First-principles data

[PBEsol] zinc blende AlN with B on 16.7% of the cation sites, stress-free, one quasi-random Al40B8N48 cell (remark: not checked against measurements): lattice parameter a = 4.254 Å